crystal  system  functional  remark  result
α-cristobalite SiO2(101) surface with 4.9 OCH3 groups per nm²  reaction OMe* + SiMe3(NMe2) → NMe2* + SiMe3(OMe) (SiMe3(NMe2) = (dimethylamino)trimethylsilane), 1.63 nm² cell, gas at 10 Pa  transition-state theory on optB88-vdW//r2SCAN+rVV10  r2SCAN+rVV10 missed its lab check on sticking probabilities; a lower, reacted state exists  log10 of the net rate per site in s⁻¹, ignoring competing reactions (150 °C) -20.4; log10 of the net rate per site in s⁻¹, ignoring competing reactions (250 °C) -17.4; log10 of the net rate per site in s⁻¹, ignoring competing reactions (350 °C) -15.3; log10 of the net rate per site in s⁻¹, ignoring competing reactions (450 °C) -13.8
pristine Mo(110)  reaction MoOCl4 → MoOCl3* + Cl*, 1.12 nm² cell, gas at 10 Pa  transition-state theory on optB88-vdW//r2SCAN+rVV10  r2SCAN+rVV10 missed its lab check on sticking probabilities; a lower, reacted state exists; an upper limit; no saddle was found  log10 of the net rate per site in s⁻¹, ignoring competing reactions (150 °C) 4.2; log10 of the net rate per site in s⁻¹, ignoring competing reactions (250 °C) 4.2; log10 of the net rate per site in s⁻¹, ignoring competing reactions (350 °C) 4.1; log10 of the net rate per site in s⁻¹, ignoring competing reactions (450 °C) 4.1
a-Al2O3 (7.2 OH/nm²)  reaction O-H* + MoO2Br2 → O-MoOBr2(OH)*, 1.11 nm² cell, gas at 10 Pa  transition-state theory on r2SCAN+rVV10  this method missed its lab check on sticking probabilities; includes a surface proton's move; one patch of a glass that a learned potential made; the product can fall back, so it assumes a further step that takes 1 s; the slab has a lower form; with estimated vibrations  log10 of the net rate per site in s⁻¹, ignoring competing reactions (150 °C) -6.7; log10 of the net rate per site in s⁻¹, ignoring competing reactions (250 °C) -5.4; log10 of the net rate per site in s⁻¹, ignoring competing reactions (350 °C) -5.8; log10 of the net rate per site in s⁻¹, ignoring competing reactions (450 °C) -7.0
bare W(110)  reaction Hf(NMe2)4 → Hf(NMe2)3* + NMe2* (Hf(NMe2)4 = tetrakis(dimethylamido)hafnium) at a full inhibitor layer of 1,3-diisopropylimidazol-2-ylidene (bound by IiPr → C9H15N2* + ½ H2; 1.3 per nm²), 1.48 nm² cell, gas at 10 Pa  transition-state theory on r2SCAN+rVV10  not checked against measurements; from a constrained structure, not a true saddle; the product can fall back, so it assumes a further step that takes 1 s; the top may be a constrained point on the way into the layer; with estimated vibrations  log10 of the net rate per site in s⁻¹, ignoring competing reactions (150 °C) -5.0; log10 of the net rate per site in s⁻¹, ignoring competing reactions (250 °C) -7.8; log10 of the net rate per site in s⁻¹, ignoring competing reactions (350 °C) -9.7